First-principles data

According to HSE06 on r2SCAN geometries, an O atom (bonded to 2 Ga and 1 Zn; to 2 Ga and 2 Zn without the defect; 2.74 Å from the defect) at an O vacancy holding one H (charge -1; as H on metal; the missing O was bonded to 2 Ga and 1 Zn; nearest metals Ga at 1.7 Å, Ga at 1.8 Å, Zn at 3.1 Å, Zn at 3.3 Å and In at 3.4 Å) in reduced-density amorphous InGaZnO4 (ρ = 5.24 g cm⁻³) (remark: such values missed their lab check; a learned potential made the glass; metals trap two of the electrons, and in HSE06 such forms are almost never as stable as charge +1) has a ¹⁷O quadrupolar coupling constant C_Q of -4.30 MHz.